First-principles data

CsRbBr2 (P4/mmm); DFT-PBE; bulk modulus B0 11 GPa
RuIrAgMo (P3m1); DFT-PBEsol; bulk modulus B0 249 GPa
SrZnSbF (P4/nmm); DFT-PBEsol; bulk modulus B0 51 GPa
TiTaSi2 (R-3m); DFT-r2SCAN; bulk modulus B0 139 GPa
rock salt ScP; DFT-PBEsol; bulk modulus B0 105 GPa
Ti2VCN2 (I4mm); SevenNet-l3i5 (machine-learned potential); bulk modulus B0 262 GPa
LiZnN (F-43m); DFT (LDA); bulk modulus B0 140 GPa
Sc3BSn (Pm-3m); DFT-PBEsol; bulk modulus B0 89 GPa
AlB2-type YB2 (P6/mmm); PET-OMAD-S (machine-learned potential); bulk modulus B0 154 GPa
Cu3AlRh2O6 (C2/m); DFT-PBEsol; bulk modulus B0 184 GPa
Ti2CuAl (P4/mmm); DFT-PBEsol; bulk modulus B0 131 GPa
HfVNbN3 (I4mm); DFT-PBEsol; bulk modulus B0 294 GPa
CuRh3 (Pm-3m); DFT-PBEsol; bulk modulus B0 255 GPa
SnZrSe4 (I-4); DFT-PBEsol; bulk modulus B0 14 GPa
WSiC2 (R3m); DFT-PBEsol; bulk modulus B0 233 GPa
GaAl2P2Sb (P3m1); PET-OMat-S (machine-learned potential); bulk modulus B0 65 GPa
Ni3Y2S2 (R-3m); MACE-MPA-0 (machine-learned potential); bulk modulus B0 75 GPa
Rb2PdC2 (P-3m1); DFT-PBEsol; bulk modulus B0 35 GPa
In2AlAs2Sb (I-4m2); DFT-PBEsol; bulk modulus B0 55 GPa
Si2GeSn (P-4m2); DFT-PBEsol; bulk modulus B0 70 GPa
zinc blende InAs (F-43m), at 3 GPa; DFT-PBEsol; bulk modulus B0 70 GPa [experiment: InAs (4-coordinated, F-43m) at ambient pressure: bulk modulus = 59.2 GPa]
CaZn2O3 (I4/mmm); rigid-ion Morse (force field); bulk modulus B0 140 GPa
chalcopyrite LiGaSe2; DFT (LDA); bulk modulus B0 43 GPa
tetragonal PbTiO3 (P4mm); DFT-PBEsol; bulk modulus B0 73 GPa [experiment: bulk modulus = 81.56 GPa]